Calculated properties

formula  symmetry  case  functional  remark  result
HfN  Fm-3m  Cr in solid solution, chemical potentials bounded by the elemental phases or spontaneous vacancy formation, competing compounds not considered  RPBE on r2SCAN geometries  not checked against measurements  equilibrium activation energy of diffusion as an interstitial, from its most stable site (Hf-rich) 6.40 eV; equilibrium activation energy of diffusion as an interstitial, from its most stable site (N-rich) 7.17 eV
amorphous In2O3  -  O atom (bonded to 4 In; 2.83 Å from the defect) at an O vacancy holding two H (charge +2; as one H on metal and a hydroxyl; the missing O was bonded to 4 In; nearest metals In at 2.1 Å, In at 2.1 Å, In at 2.4 Å, In at 2.6 Å and In at 3.5 Å)  HSE06 on r2SCAN geometries  such values missed their lab check; a learned potential made the glass  quadrupole coupling C_Q of ¹⁷O 1.48 MHz
one In adatom on 4% biaxially tensile-strained free-standing monolayer 1H-MoS2 with two S vacancies, one on each face, as near as they can be  -  -  r2SCAN+rVV10  this method missed its lab check; the saddle is unconfirmed  energy relative to the free atom (at the transition state for passing through) -1.26 eV; energy relative to bulk In (at the transition state for passing through) 1.38 eV; energy relative to an adatom on the pristine sheet (at the transition state for passing through) 0.76 eV
zinc blende AsGa  -  Au-for-Ga substitution, charge +1, spin 3/2, about C3v symmetry, nucleus: As with 3 Ga at 2.45 to 2.46 Å and 1 Au at 2.52 Å, 2.52 Å from the atom with the most spin, mean of 3 alike  HSE  the ground state is unsure; the isotropic part lacks core polarization; in a test radical the isotropic part was over 25% off the all-electron value  isotropic ⁷⁵As hyperfine coupling a 19.0 MHz; axial ⁷⁵As hyperfine coupling b (A∥ = a + 2b) 28.1 MHz
Al3Ni2  P-3m1  S hopping between interstitial positions, resting configuration: S substituting for Ni, displaced Ni atom pushed off its site, minimum-diffusivity direction [001]  r2SCAN+rVV10 + harmonic transition-state theory on rescaled r2SCAN geometries and vibrations  not checked against measurements; the lowest interstitial has a host atom off its site, which may take a high barrier to reach; in the undisturbed crystal it would dissolve less, bind to vacancies more strongly and perhaps move faster; one saddle of the network is mostly a move of host atoms, with an assumed prefactor; reaching this path from the most stable site may cost more  log10 of the diffusivity in m²/s (100 °C) -45.4; log10 of the diffusivity in m²/s (400 °C) -27.9; log10 of the diffusivity in m²/s (800 °C) -19.8; activation energy of diffusion (Arrhenius slope at 400 °C) 2.91 eV; log10 of the diffusion prefactor D0 in m²/s (400 °C) -6.1
monoclinic HfO2  P21/c  defect pair of a Zr-for-Hf substitution and a Nb-for-Hf substitution, charge -1, spin 1, about C1 symmetry, nucleus: O with 3 Hf at 2.12 to 2.20 Å and 1 Nb at 2.25 Å, 2.25 Å from the atom with the most spin  HSE  -  isotropic ¹⁷O hyperfine coupling a 1.67 MHz; axial ¹⁷O hyperfine coupling b (A∥ = a + 2b) 1.03 MHz; quadrupole coupling eQVzz/h of ¹⁷O -1.03 MHz; field-gradient asymmetry η 0.44; net spin on the atom (in its Voronoi cell) 0.047 electrons; net p spin on the atom (in its PAW sphere) 0.006 electrons
gas-phase silylation Cu(hfac)(cod) + SiH4 → Cu(SiH3)(cod) + Hhfac  -  Hhfac: hexafluoroacetylacetone (enol), cod: 1,5-cyclooctadiene, hfac: hexafluoroacetylacetonate  PW6B95-D3(BJ)//ωB97X-D3(BJ)  not checked against measurements  reaction enthalpy at 298 K 141.6 kJ/mol
luzonite Ga3AlAs4  P-43m  Pb on Ga's site, an ordered alloy  HSE  this method missed its lab check  highest stable charge 1 e
V_O filled by one H in amorphous In-Si-O, In:Si = 14:1  -  -  DD-PBE0  a learned potential made the glass; not checked against measurements; only 6 of 12 sites gave a value  standard deviation over sites of the reaction energy per H of filling the vacancy from H2 gas (charge 0 when empty and +1 when filled, Fermi level at the conduction band minimum) 0.25 eV
hexagonal La2O3  -  defect pair of a N-for-O substitution and a Ge-for-La substitution, charge +3, spin 1/2, on the O site with 4 La at a mean 2.39 Å, about C1 symmetry, nucleus: La with 7 O at 2.39 to 2.75 Å, 5.37 Å from the atom with the most spin  r2SCAN on HSE06 geometries  -  net spin on the atom (in its Voronoi cell) 0.002 electrons
Re  P63/mmc  unsupported (10-11) film with a thickness of 0.63 nm, made, thickness 6 atomic layers, two Re-terminated surfaces, each cut 0.35 Å above the underlying layer, T = 300 K, I ∥ [11-2-3]  r²SCAN  not checked against measurements  ballistic conductance per width (Fermi level shifted by -0.2 eV) 7.86 G₀/nm; ballistic conductance per width (Fermi level shifted by -0.1 eV) 6.89 G₀/nm; ballistic conductance per width (Fermi level shifted by +0.1 eV) 6.65 G₀/nm; ballistic conductance per width (Fermi level shifted by +0.2 eV) 7.91 G₀/nm
H-covered GaN(000-1)  -  reaction SiH2Cl2(g) + H* → SiH2Cl* + HCl(g) (exchange with a surface group; the molecule's Cl atom bonds to the surface group's H atom, and the rest of the molecule stays on the surface) at a surface N atom, H on three top atoms in four, 1.05 nm² cell  RPBE//r2SCAN+rVV10  not checked against measurements; the products lie above the transition state; the saddle covers only part of the step  activation barrier (from the adsorbed state) 0.10 eV; transition-state energy (relative to the separated reactants) -0.41 eV; overall barrier (largest rise from any state to a later one, desorption included) 1.32 eV